compound; space group; system; functional; remark; result
alpha-hafnium metal; -; (0001) slab, 10.0 Å film; LDA; -; DOS near E_F (about ±0.2 eV) 1.262 states/eV per atom
Hf3Co2NiSi3; P3m1; (11-20) surface, 5.9 Å film; HSE06; -; DOS near E_F (about ±0.2 eV) 0.506 states/eV per atom
Y3Sc7; -; (100)-oriented slab, about 8 Å thick ({110} on the underlying cubic axes), with Ti for the outermost Sc; HSE06; -; "DOS near E_F (about ±0.2 eV) 0.720 states/eV per atom; spin polarisation in the vicinity of the Fermi level -10.89 %; highest spin moment of any atom 1.886 μB"
TiCo3; -; (0001)-oriented slab, about 8 Å thick, with Mn for the outermost Ti; BEEF-vdW; -; "DOS near E_F (about ±0.2 eV) 1.224 states/eV per atom; spin polarisation in the vicinity of the Fermi level -30.87 %; highest spin moment of any atom 2.586 μB"
In4GaTe5; Immm; -; r²SCAN; doubtful; DOS near E_F (about ±0.2 eV) 0.443 states/eV per atom
YVGe; P4/nmm; (100) slab, 7.7 Å film; LDA; -; "DOS near E_F (about ±0.2 eV) 0.995 states/eV per atom; highest spin moment of any atom 0.000 μB"
Pd5Sn2; Ibam; (110) slab, 11.5 Å film; r²SCAN; -; DOS near E_F (about ±0.2 eV) 0.436 states/eV per atom
YHfP2; R-3m; (11-20) slab, 3.8 Å film; LDA; doubtful; DOS near E_F (about ±0.2 eV) 0.520 states/eV per atom
Mg3RhPt2; P-3m1; (10-10) surface, 3.8 Å film; PBEsol; doubtful; DOS near E_F (about ±0.2 eV) 0.812 states/eV per atom
Hf2Co2In; -; (100) film, about 7 Å thick (on the ordered crystal's own axes), with Ni for the outermost Co; HSEsol; -; DOS near E_F (about ±0.2 eV) 0.618 states/eV per atom
Zr6CN2; P-31m; (10-10) slab, 9.8 Å film; r²SCAN; -; DOS near E_F (about ±0.2 eV) 0.892 states/eV per atom
LaRh2SbAs; P4/nmm; (100) slab, 8.8 Å film; MS1; -; DOS near E_F (about ±0.2 eV) 0.521 states/eV per atom
Ru2ZnAl3; P4/mmm; -; r²SCAN; -; DOS near E_F (about ±0.2 eV) 0.258 states/eV per atom
TiNbSb; I4mm; -; HSE06; -; "DOS near E_F (about ±0.2 eV) 0.399 states/eV per atom; average electron speed at the Fermi level 5.333 10⁵ m/s"
Hf2CSi; P6_3/mmc; (11-20) slab, 4.9 Å film; PBEsol; -; DOS near E_F (about ±0.2 eV) 0.717 states/eV per atom
NiB4; R-3m; -; LDA; -; DOS near E_F (about ±0.2 eV) 0.178 states/eV per atom
Heusler TiPd2Sn; Fm-3m; -; r2SCAN+D3(BJ); -; "DOS near E_F (about ±0.2 eV) 0.570 states/eV per atom; average electron speed at the Fermi level 3.737 10⁵ m/s"
CaZr4Zn5; P4/mmm; (101) surface, 9.9 Å film; HSE06; -; DOS near E_F (about ±0.2 eV) 0.650 states/eV per atom
Ti2WCu4Al; P2_1/m; (001) slab, 11.3 Å film; rev-vdW-DF2; -; DOS near E_F (about ±0.2 eV) 0.840 states/eV per atom
TaReSi; P-62m; -; r²SCAN; -; DOS near E_F (about ±0.2 eV) 0.621 states/eV per atom
Au3In2Bi2; C2/m; (001) slab, 11.5 Å film; HSE06; -; DOS near E_F (about ±0.2 eV) 0.300 states/eV per atom
ScHf4N4; I4/m; -; r²SCAN; -; DOS near E_F (about ±0.2 eV) 0.324 states/eV per atom
MoRh2Cu; I4/mmm; -; r²SCAN; -; "DOS near E_F (about ±0.2 eV) 0.520 states/eV per atom; average electron speed at the Fermi level 5.078 10⁵ m/s"
HfAuAg; P4/mmm; -; r²SCAN; -; DOS near E_F (about ±0.2 eV) 0.467 states/eV per atom